Calculated properties

1. hcp Sc(0001) surface (P6₃/mmc), 10.2 Å thin film: GGA-PBEsol N(E) within ~0.2 eV of EF 2.668 states/eV per atom
2. In2 N7 Sc4 Y1 (Cm), neutral vacancy on the Sc sublattice (site 4 of 4), supercell size: 28 atoms: GGA-PBE (remark: doubtful: the moment doesn't fit the electron count, so bands are partly filled on this k-mesh) cell spin magnetic moment 1.258 Bohr magnetons, maximum site-projected spin moment 0.278 Bohr magnetons
3. Al1 In1 N1 Sb1 (R3m), C incorporated on the N sublattice, 1 out of 7: GGA-PBE (remark: doubtful: it includes the strain energy of another functional's geometry) ΔE_sub 1.7 eV
4. C1 Ge1 Si2 (P6₃mc), Ga incorporated on the Si sublattice (3-fold site), x_Ga = 6.25%: GGA-PBEsol lattice constant a 3.431 angstrom, avg. dopant–NN distance (3 neighbors) 2.156 angstrom
5. Pd1 Pt1 Te4 (P2₁/c), neutral vacancy on the Te sublattice (next to 2 Pd, 1 Pt and 1 Te), 24 atoms per supercell, pure elements as reference: GGA-PBEsol (remark: doubtful) ΔEf 1.7 eV
6. Co1 Fe14 Pd1 (Pm3̄m): GGA-PBE E_form 0.0 eV atom⁻¹
7. Ga1 In2 S4 (P3m1), neutral vacancy on the In sublattice (4-fold site), supercell size: 28 atoms: RPBE+D3 (remark: doubtful) N(E) within ~0.4 eV of EF 0.117 states/eV per atom
8. ordered Hf₀.₂₅Zr₀.₇₅SnS₂Se₂, 2D sheet: GGA-PBE N(E) within ~0.4 eV of EF 0.138 states/eV per atom, mixing enthalpy ΔH_mix with respect to HfSnS₂Se₂ and ZrSnS₂Se₂ in the same 2D structure -0.135 meV per atom